{"compound": "titanium disilicide (TiSi₂)", "space_group": "#63", "method": "PBEsol + defect scattering theory", "remark": "not checked against measurements; this defect holds the excess only below a site fraction of about 8e-04 at 400 °C", "residual resistivity per at.% excess Ti in the dilute limit, with Si vacancies at the 4c Si site having another Si as nearest neighbor at 2.38 Å [micro-ohm cm]": 116}